compound, system, method, mean bond length from Fe to the ligand's phosphoryl O [Å], mean bond length from Fe to water [Å], number of hydrogen bonds donated to the outer waters, number of hydrogen bonds accepted from the outer waters
aqueous-phase [Fe(C2H7O7P2)(H2O)4]2+, "octahedral, sextet, ligand bound by 2 phosphoryl O, protonated at alcohol O and phosphoryl O ×3; ligand, in any protonation state: 1-hydroxyethane-1,1-diphosphonate", B3LYP-D4/C-PCM with 12 explicit outer waters, 1.980, 2.061, 11, 4